PBEsol run on Cd4MgSeTe4 (No. 44) finished: theoretical E_g = 0.79 eV
HSE06 run on Ge6STe5 (C2/m) finished: theoretical E_g = 0.41 eV